DFT results

SnGeSi10 [Cm] (+1.5% shear strain between [001] and [010]) was studied in PBE, where its mean nearest-neighbour (NN) spacing equals 2.381 Å, its shortest Sn–neighbor distance in the first coordination shell equals 2.524 Å and its maximum distance from Sn to its first-shell neighbors equals 2.580 Å.

Mg6Zn2Te7Se [Imm2] (-2.25% biaxial strain in the (001) plane) was studied in TPSS, where its reciprocal of the direction-averaged inverse hole effective mass equals 0.430 mₑ.